Calculated properties

RbAlSiTe4 (space group I222); HSE06; theoretical direct band gap 1.88 eV
ScZn₂Ge₃ (space group I4/mmm, tetragonal); r2SCAN; E_f -0.18 eV atom⁻¹
antimony arsenide (SbAs) (space group C2/m, monoclinic); r²SCAN+D4; crystal density 5.91 g/cm³; E_compound − E_competing phases 25 meV atom⁻¹; N(EF) 0.04 per eV per atom; vs observed: SbAs (hexagonal, R-3m): density = 6 g/cm³ (298 K)
Fe₂ScSbS₅ (space group P1, triclinic); r²SCAN+rVV10; crystal density 3.76 g/cm³; E_compound − E_competing phases 123 meV atom⁻¹; atomization energy per atom 4.42 eV atom⁻¹
NbGa₃B₂ (space group Amm2, orthorhombic); r2SCAN; V/N 14.4 Å³/atom
Bi2IrTe5 (space group P2/m); r²SCAN+rVV10; total magnetic moment per atom 0.00 Bohr magnetons per atom
YSn₂TaN₄ (space group C2/c, monoclinic); r²SCAN+rVV10; crystal density 6.27 g/cm³; E_compound − E_competing phases 232 meV atom⁻¹; atomization energy per atom 5.60 eV atom⁻¹
LaNdMn₂As₂Te₂ (space group P2₁/m, monoclinic); r²SCAN+rVV10; E_f -1.23 eV atom⁻¹